Computed values

Crystal	Symmetry	Functional	Volume-normalised absorption cross-section of a small spherical particle in water over 400–700 nm [μm²/μm³]	Volume-normalised absorption cross-section of a small spherical particle in water over 700–1350 nm [μm²/μm³]
BaCaPtSi<sub>3</sub>	Fmmm	r²SCAN	13	8.0
La<sub>3</sub>NiGa<sub>3</sub>Ge<sub>2</sub>	P-62m	r²SCAN	11	3.9
AuCu3-type TmPt<sub>3</sub>	-	r²SCAN	7.5	5.9
Y<sub>4</sub>SiBiSe<sub>2</sub>	P2/m	r2SCAN+rVV10	14	6.5
MnRuIrSn	F-43m	r²SCAN	10	5.3
Rh<sub>2</sub>SnS<sub>3</sub>	P-3m1	r²SCAN	13	5.5
Th2Zn17-type Sm<sub>2</sub>Zn<sub>17</sub>	-	r²SCAN	8.8	4.3
La<sub>6</sub>In<sub>5</sub>Al	Immm	r²SCAN	18	3.8
CaNi	P6<sub>3</sub>/mmc	r2SCAN+rVV10	23	9.9
Co2NbIn	P4/mmm	r²SCAN	8.6	3.5
Ti<sub>3</sub>Se	I-4	r²SCAN	14	4.2
LaRhAuGe<sub>2</sub>	P4/nmm	r²SCAN	21	7.0
CaAuZnSi<sub>2</sub>	I-4m2	r²SCAN	11	8.2
Ca<sub>3</sub>Al<sub>4</sub>Si<sub>6</sub>	P-3m1	r²SCAN	6.1	2.9
Y<sub>7</sub>Ir<sub>3</sub>	P6<sub>3</sub>mc	r²SCAN	17	5.7
Rh7Ga3	C2/m	r²SCAN	12	3.3
Ca<sub>2</sub>Pt<sub>2</sub>AlSn<sub>3</sub>	Cm	r²SCAN	15	6.1
YRuB<sub>4</sub>	Pbam	r²SCAN	11	5.7
Ba2Cu2Zn3	C2/m	r²SCAN	21	5.5
Ta<sub>4</sub>NiGe	P4/mcc	r²SCAN	11	3.9
HfOsSi	P-62m	r²SCAN	10	6.0
ScZr<sub>2</sub>Ru	Immm	r²SCAN	13	4.8
La<sub>2</sub>Cu<sub>3</sub>Zn<sub>5</sub>	Ibam	r²SCAN	21	4.2
NbCo<sub>2</sub>Cu	P4/mmm	r²SCAN	7.5	2.0